Computed values

Mg5ZnS6 [R3]
functional: DFT-LDA
calculated lowest direct bandgap: 3.093 eV

Y2InN3 [P-3m1]
functional: r2SCAN meta-GGA
calculated lowest direct bandgap: 2.397 eV